Computed values

[HSE06@PBE] Mg₃H₂Cl₄ (I4/mmm), (1 0 0)-oriented surface, slab thickness = 14.6 Å: valence band maximum below the vacuum level = 8.3 eV
[PBE+D3(BJ)] GaInSe₂ (P3m1), sheet, 2-layer stack (remark: doubtful): valence band maximum below the vacuum level = 5.4 eV
[PBE] thenardite (Na₂SO₄), (0 0 1)-oriented surface, slab thickness = 6.2 Å: valence band maximum below the vacuum level = 7.0 eV
[PBE0] Ga₂In₃P₃As₂ (Imm2), (0 1 0)-oriented surface, slab thickness = 6.1 Å: valence band maximum below the vacuum level = 5.6 eV
[r2SCAN] In₂SeS (P6₃mc), sheet, 3-layer stack (remark: doubtful): valence band maximum below the vacuum level = 6.2 eV
[HSE06@PBE] GaAl₅As₆ (P31m), (101̄0)-oriented surface, slab thickness = 18.2 Å: valence band maximum below the vacuum level = 5.6 eV
[r2SCAN+rVV10] 1T-SnSSe, sheet, 5-layer stack (remark: doubtful): valence band maximum below the vacuum level = 6.7 eV
[PBE] wurtzite ZnS (P63mc), (10-10) surface, 16.7 Å film: valence band maximum below the vacuum level = 6.0 eV [experimental value: ZnS (phase not stated): ionisation energy = 7.6 eV]
[PBE] Ni₂O₃ (R3̄c), (0001)-oriented surface, slab thickness = 8.8 Å: valence band maximum below the vacuum level = 5.2 eV
[PBEsol] NaC (I4₁/acd), (1 1 0)-oriented surface, slab thickness = 4.7 Å: valence band maximum below the vacuum level = 4.6 eV
[PBEsol] Pt₂TiS₂Se₄, sheet (remark: doubtful): valence band maximum below the vacuum level = 5.5 eV
[LDA] Hf₃Se₅S, sheet: valence band maximum below the vacuum level = 5.9 eV
[HSE06@PBE] wurtzite BN, (101̄0)-oriented surface, slab thickness = 13.2 Å: valence band maximum below the vacuum level = 7.3 eV
[PBEsol] Te-I, (0001)-oriented surface, slab thickness = 11.9 Å: valence band maximum below the vacuum level = 5.2 eV [experimental value: Te (P3121): ionisation energy = 4.9 eV (sum of gap and electron affinity)]
[PBEsol] orthorhombic InS, (0 0 1)-oriented surface, slab thickness = 5.9 Å: valence band maximum below the vacuum level = 5.5 eV
[PBE] Rb6PAs (P-6m2), (11-20) surface, 6.1 Å film: valence band maximum below the vacuum level = 2.0 eV
[HSE06@PBE] CdPbS₂ (R3̄m), (112̄0)-oriented surface, slab thickness = 4.0 Å: valence band maximum below the vacuum level = 5.7 eV
[PBEsol] PbSe, (001) film, thickness t ≈ 9 Å: valence band maximum below the vacuum level = 4.4 eV
[PBE+D3(BJ)] B3 MgSe, (1 1 0)-oriented surface, slab thickness = 8.4 Å: valence band maximum below the vacuum level = 6.3 eV
[PBE] MgIn2Se4 (R-3m), sheet, 1 layer: valence band maximum below the vacuum level = 5.2 eV
[r2SCAN] InBAlAs3 (Imm2), (100) surface, 7.6 Å film: valence band maximum below the vacuum level = 4.6 eV
[TPSS] In2Ga2AlP5 (Imm2), (010) surface, 4.0 Å film: valence band maximum below the vacuum level = 5.4 eV
[PBEsol] Ge2N2O (Cmc21), (110) surface, 4.9 Å film: valence band maximum below the vacuum level = 6.7 eV
[PBE] Ge, (1 1 0)-oriented surface, 10.2 Å thick hydrogen-passivated film: valence band maximum below the vacuum level = 4.4 eV
[LDA] Ga₃P₃H₂ (R3m), sheet, 1 layer thick (remark: doubtful): valence band maximum below the vacuum level = 3.6 eV
[PBE+D3(BJ)] GaInSSe (R3m), sheet, 3-layer stack (remark: doubtful): valence band maximum below the vacuum level = 5.7 eV
[r2SCAN] ScInN2 (R-3m), (11-20) surface, 9.9 Å film: valence band maximum below the vacuum level = 4.4 eV
[PBE] cubic K2SiF6 (Fm-3m), (110) surface, 11.7 Å film: valence band maximum below the vacuum level = 8.3 eV
[r2SCAN] 2H-WSSe (P63mc), sheet, 3 layers (remark: doubtful): valence band maximum below the vacuum level = 3.8 eV
[PBEsol] Sr2InPO6 (Fm-3m), (110) surface, 10.9 Å film: valence band maximum below the vacuum level = 5.3 eV
[rev-vdW-DF2] In2AlP2As (P3m1), (11-20) surface, 10.4 Å film: valence band maximum below the vacuum level = 5.4 eV
[HSE06@PBE] Al₄GaP₅ (I4̄), (1 0 0)-oriented surface, slab thickness = 13.1 Å: valence band maximum below the vacuum level = 6.0 eV